PBEsol0 run on InGa3N4 in R3m (remark: without LO-TO splitting) finished: highest phonon wavenumber at q = 0 (without LO–TO splitting) = 757 1/cm
r2SCAN meta-GGA run on Ga4AlN4Sb in Imm2, #44 finished: ΔEf = -0.36 eV atom⁻¹
HSE06 hybrid DFT run on Ir2ZnGa in P4/mmm, #123 finished: Debye temperature derived from elastic moduli = 372.6 K
DFT (PBEsol) run on LiTiRhGe in F-43m, #216, on the lattice of LiHfRhGe finished: calculated lowest direct bandgap = 1.514 eV